Computed values

crystal	system	method	remark	¹⁷O Fermi contact term [MHz]	¹⁷O dipolar hyperfine coupling T (A∥ = a_iso + 2T) [MHz]	nuclear quadrupole coupling constant of ¹⁷O [MHz]	EFG asymmetry parameter η	N↑ − N↓ in the atom's Voronoi cell [electrons]	integrated s spin density inside the atomic PAW sphere [electrons]
ferroelectric orthorhombic HfO2	(Zr_Hf + La_Hf) complex, charge 0, spin 1/2, about C1 symmetry, nucleus: O with 1 O at 2.08 Å and 4 Hf at 2.19 to 2.32 Å, 2.08 Å from the atom with the most spin	HSE06	a lower, rearranged state exists; the electron may be partly the host's own	-70.9	-64.6	-6.29	0.25	0.393	0.011